DFT results

crystal & space group & system & method & remark & anisotropic part (A∥ − A_iso)/2 of the ⁶³Cu hyperfine interaction [MHz] \\
\hline
α-Al2O3 & R-3c & C on O's site next to interstitial Cu, charge 0, spin 1/2, about C1 symmetry, nucleus: Cu with 1 C at 1.91 Å, 5 O at 2.04 to 2.10 Å and 2 Al at 2.21 to 2.23 Å, part of the defect and with the most spin & r2SCAN on HSE06 geometries & transition-metal guests' couplings missed their lab check; the orbital term is left out, and may be large & 173 \\